polar orthorhombic hafnium oxide (space group Pca21), V_Hf, total magnetic moment 0 μB for q = -2 and 1 μB for q = -3, metastable configuration at q = -3 by HISS (remark: a lower electronic state was found; one charge is never the lowest (negative U); one vibration describes it poorly; from an extrapolated curve; such barriers missed their lab check, and real ones can be far lower) → classical capture barrier from the configuration-coordinate curves (electron capture at charge -2) 0.08 eV, Marcus capture barrier (electron capture at charge -2) 0.00 eV, Marcus capture barrier (hole capture at charge -3) 0.17 eV